DFT results

With DFT (LDA), we obtain for a neutral Bi antisite on the S site (BiS) in orthorhombic Au1 Bi1 O1 S1 (space group Cmme) (32-site supercell, all Δμ = 0 relative to the elemental phases) (remark: doubtful: it includes the strain energy of another functional's geometry) an energy of formation of 2.22 eV.

With DFT (r2SCAN), we obtain for a neutral Cu antisite on the Ni site (CuNi) (site 2 of 2) in orthorhombic Al4 Cu1 Ni2 Pt1 (space group Pmmm) (32-site supercell) a N(E) within ~0.4 eV of E_F of 0.289 states/eV per atom.

Calculations on a neutral missing Y atom (VY) in tetragonal Fe1 Si1 Y1 (space group P4/nmm) (24-site supercell, all Δμ = 0 relative to the elemental phases) with DFT (PBEsol) yield an energy of formation of 3.59 eV.

Calculations on a tetragonal In4 Sc1 Y3(110) slab (space group P4/mmm) (10.3 Å thin film) with DFT (r2SCAN) yield a N(E) within ~0.2 eV of E_F of 0.787 states/eV per atom.